First-principles data

## cubic Cs2NaAlF6 (space group Fm-3m), (110) surface, 9.1 Å film
hybrid DFT (HSE06) results
ionization potential (IP): 8.51 eV

## LaYS3 (space group P21/m), (010) surface, 11.9 Å film
DFT (r2SCAN) results
ionization potential (IP): 5.45 eV

## SrCaNCl (space group R3m, rhombohedral), (11-20)-oriented surface, 7.5 Å thin film
HISS results
ionization potential (IP): 3.20 eV

## Li6NCl3 (space group P-3m1), (11-20) surface, 3.6 Å film
DFT-LDA results
ionization potential (IP): 3.53 eV

## CaMg2AsSb (space group P3m1), (11-20) surface, 6.7 Å film
MS-PBEl results
ionization potential (IP): 4.45 eV

## Rb2NaRhF6 (space group Fm-3m, cubic), (110)-oriented surface, 12.0 Å thin film
HISS results
ionization potential (IP): 7.57 eV

## rock-salt sodium chloride (space group Fm-3m, cubic), (001)-oriented surface, 11.2 Å thin film
PBEsol+D3(BJ) results
ionization potential (IP): 6.75 eV
lab value: NaCl (Fm-3m): ionisation energy 9 eV

## Mg2Zn3S3Te2 (space group R3m, rhombohedral), (11-20)-oriented surface, 4.1 Å thin film
MS1 results
ionization potential (IP): 6.09 eV

## mercury sulfide (space group P4_2/mnm, tetragonal), (100)-oriented surface, 14.3 Å thin film
hybrid DFT (HSE06) results
ionization potential (IP): 6.06 eV
lab value: HgS (phase not stated): ionisation energy 5.9 eV (photoelectric threshold)

## SrYAuSe3, (010) thin film, thickness: approx. 8 Å, indexing: ordered cell, substitution: Te for outermost Se
DFT (r2SCAN) results
ionization potential (IP): 5.30 eV

## LiMnF4 (space group P2_1/c, monoclinic), (010)-oriented surface, 11.6 Å thin film
LDA+U results
ionization potential (IP): 7.94 eV

## RbInPo (space group Cmcm), (001) surface, 5.5 Å film
HSEsol results
remark: doubtful: this k-mesh is coarse for a metal
ionization potential (IP): 3.69 eV

## HgBiAs, (11-20) thin film, approximately 8 Å thick
DFT (r2SCAN) results
ionization potential (IP): 4.53 eV

## AgIn2AsSe2 (space group I-4m2, tetragonal), (100)-oriented surface, 4.3 Å thin film
hybrid DFT (HSE06) results
ionization potential (IP): 5.11 eV

## Ag2SiSeTe2 (space group Cmc21), (010) surface, 3.7 Å film
hybrid DFT (HSE06) results
ionization potential (IP): 5.77 eV

## BeP2 (space group P41212), (001) surface, 8.5 Å film
DFT-LDA results
ionization potential (IP): 5.58 eV

## ScAuSnS2Se (space group Cmcm, orthorhombic), (010)-oriented surface, 21.0 Å thin film
hybrid DFT (HSE06) results
ionization potential (IP): 5.08 eV

## YZnPS (space group R-3m, rhombohedral), freestanding sheet, 1 monolayer
r2SCAN+D3(BJ)-ATM results
ionization potential (IP): 6.48 eV

## KLiS, (100) film, about 13 Å thick, with Rb for the outermost K
HISS+SOC results
ionization potential (IP): 4.67 eV

## CsY2TlSe4 (space group P-6m2), (11-20) surface, 6.2 Å film
optPBE-vdW results
ionization potential (IP): 4.26 eV

## TiSn4S5Se5 (space group Cm, monoclinic), freestanding sheet, 1 monolayer
DFT-LDA results
remark: doubtful
ionization potential (IP): 5.92 eV

## HfSnPtSe6, freestanding sheet
mTASK results
ionization potential (IP): 6.06 eV

## GeSi4 (space group I4_1/amd, tetragonal), (101)-oriented surface, H-capped slab of thickness 11.5 Å
DFT (r2SCAN) results
ionization potential (IP): 4.73 eV

## InAl3PAs3 (space group P3m1), (11-20) surface, 8.1 Å film
HISS results
ionization potential (IP): 6.07 eV